With LDA, we obtain for Ca3YLu2Ni6 (Cmmm) a density of electronic states g(E) within roughly 0.4 eV on either side of the Fermi level of 0.587 states/eV per atom.
Calculations on SnCd₂ZnO₄ (Imma) with PBEsol yield a density of electronic states g(E) within roughly 0.4 eV on either side of the Fermi level of 0.063 states/eV per atom.
Calculations on D022 vanadium trialuminide with HSE06 yield a density of electronic states g(E) within roughly 0.4 eV on either side of the Fermi level of 0.179 states/eV per atom.
Calculations on LaYRu₂Co₂B₄ (C222) with optPBE-vdW yield a density of electronic states g(E) within roughly 0.4 eV on either side of the Fermi level of 0.447 states/eV per atom.